Crystal; Space group; Case; Theory; V/N [Å3/atom]
monoclinic Al3BN4; No. 6; at a pressure of 8 GPa; DFT-PBE; 9.1
trigonal SnPt2Se6; No. 164; ε_biax = +2% in the (0001) plane; rev-vdW-DF2; 22.6
RhPt; R-3m; -; DFT (LDA); 14.1
Ge9Sn; R3m; -; GFN1-xTB (tight binding); 25.1
PdCoAl4; R-3m; at 10 GPa; DFT-PBEsol; 14.8
LiCo6P4; P-6m2; +3% biaxial strain in the (10-10) plane; DFT-PBE; 11.6
rhombohedral CaBi2SnO6; No. 148; ε_biax = -0.75% in the (0001) plane; AM05; 14.9
tetragonal TiNbO4; No. 119; -; MACE-MPA-0 (machine-learned potential); 12.5